Simulation summary

Q: What does DFT (r2SCAN) give for Cs3(B12H12)Cl (R-3m) (at 300 K)?
A: The lattice thermal conductivity is 0.50 W/(m K), the isotopically pure lattice thermal conductivity is 0.50 W/(m K), the lattice thermal conductivity in 100 nm grains is 0.43 W/(m K) and the lattice thermal diffusivity is 0.37 mm²/s.